SrPdO2 in P4/mmm was studied in PET-MAD-S 1.6 (machine-learned potential), where its volume equals 14.1 Å^3/atom. Within PET-OMAD-S (machine-learned potential), BaCaTi2O6 in Amm2 ((001) in-plane biaxial strain of +1%) is found to have a volume of 12.3 Å^3/atom. Within PET-OMat-S (machine-learned potential), Sc2In2AlN5 in I4mm is found to have a volume of 11.7 Å^3/atom. ZrHfSi2O8 in Imm2 was studied in GGA-PBEsol, where its volume equals 10.3 Å^3/atom. InGaSSe in P-6m2 was studied in DFT-LDA, where its volume equals 24.2 Å^3/atom. Within GGA-PBEsol, SnSiO4 in P21 (-1% biaxial strain in the (010) plane) is found to have a volume of 14.4 Å^3/atom. Within GGA-PBEsol, HfNb2TiO8 in Cmm2 is found to have a volume of 11.6 Å^3/atom. TiCo in P4/nmm was studied in r2SCAN+rVV10, where its volume equals 13.6 Å^3/atom.